First-principles data

F-covered Ir(100) at a coverage of 13.6 F atoms/nm², starting from the clean surface, 1.18 nm² slab cell | r2SCAN+rVV10 (remark: from a provisional projection) | mean ICOHP of the intact back bonds to Ir before the modification (surface Ir bonded to 1 F of the added atoms) -1.62 eV | mean ICOHP of the intact back bonds to Ir after the modification (surface Ir bonded to 1 F of the added atoms) -1.52 eV